Ni₄GaSn [Pmc2₁] by r2SCAN meta-GGA -> theoretical band gap in the presence of spin-orbit coupling 0.00 eV
Sc4CTe2Se [P2/m] by HSE06 hybrid DFT -> theoretical band gap in the presence of spin-orbit coupling 0.00 eV
TaVPt₂ [Cmmm] by r2SCAN meta-GGA -> theoretical band gap in the presence of spin-orbit coupling 0.00 eV
Sr₂Pd₁₅Au₂ [R3̄m] by r2SCAN meta-GGA -> theoretical band gap in the presence of spin-orbit coupling 0.00 eV
CaCuAuGe₂ [I4̄m2] by r2SCAN meta-GGA -> theoretical band gap in the presence of spin-orbit coupling 0.00 eV
Cs₂Bi₃ [Fmmm] by HSE06 hybrid DFT -> theoretical band gap in the presence of spin-orbit coupling 0.00 eV
YPt₂Ag [P4/mmm] by r2SCAN meta-GGA -> theoretical band gap in the presence of spin-orbit coupling 0.00 eV
Ba₂CaIr [Immm] by r2SCAN+rVV10 -> theoretical band gap in the presence of spin-orbit coupling 0.00 eV